First-principles data

PBEsol run on hydroxyl-covered α-Al2O3(1-102) with terminal OH at 4.1/nm² and bridge-bonded OH at 4.1/nm², band of the Al-O stretch of OH bonded to Al (one mode per cell) at the reacting site before the step O-H* + SiMe3(NMe2) → O-SiMe3* + HNMe2, cell area 1.2 nm² (remark: not checked against measurements; rough, from few k-points) finished: IIR per cell (in-plane, x + y) = 170 km/mol
r2SCAN+rVV10 run on a-InGaZnO4 with 6.9 surface OH sites per nm², band of the Ga-O stretch of O bonded to two Ga and In (one mode per cell) at the reacting site before the step O-GaMe2* + H2O → O-GaMe(OH)* + CH4 (earlier: GaMe3 binds at O-H and loses Me as CH4), cell area 1.2 nm² (remark: not checked against measurements; one small patch, and a learned potential made the glass) finished: infrared intensity per cell for polarization perpendicular to the surface = 30 km/mol